Task: estimate the PBE against the same mixture result for hexagonal Ba3 F9 Li2 Na1 (P6$_{3}$/mmc) (compare: mixture).
Answer: PBE decomposition energy E$_{d}$ (compound minus competing-phase mixture) 51 meV atom⁻¹

Task: estimate the PBE against the same mixture result for orthorhombic Al1 F1 O1 (Pmmn) (compare: mixture).
Answer: PBE decomposition energy E$_{d}$ (compound minus competing-phase mixture) 42 meV atom⁻¹

Q: What does PBE against the same mixture give for WMoTe4 (Pmma) (compare: mixture)?
A: The PBE decomposition energy E$_{d}$ (compound minus competing-phase mixture) is 13 meV atom⁻¹.

Task: estimate the PBE against the same mixture result for orthorhombic P1 Rh1 Ta1 (Pnma) (compare: mixture).
Answer: PBE decomposition energy E$_{d}$ (compound minus competing-phase mixture) 22 meV atom⁻¹

Q: What does PBE against the same mixture give for rhombohedral C1 Mg1 N2 (R-3m) (compare: mixture)?
A: The PBE decomposition energy E$_{d}$ (compound minus competing-phase mixture) is -257 meV atom⁻¹.

Q: What does PBE against the same mixture give for rhombohedral Ac3 Te6 Y1 (R-3c) (compare: mixture)?
A: The PBE decomposition energy E$_{d}$ (compound minus competing-phase mixture) is 45 meV atom⁻¹.

Task: estimate the PBE against the same mixture result for tetragonal Na1 Os2 P2 (I4/mmm) (compare: mixture).
Answer: PBE decomposition energy E$_{d}$ (compound minus competing-phase mixture) 43 meV atom⁻¹

Task: estimate the PBE against the same mixture result for rhombohedral Au4 K3 (R-3m) (compare: mixture).
Answer: PBE decomposition energy E$_{d}$ (compound minus competing-phase mixture) 19 meV atom⁻¹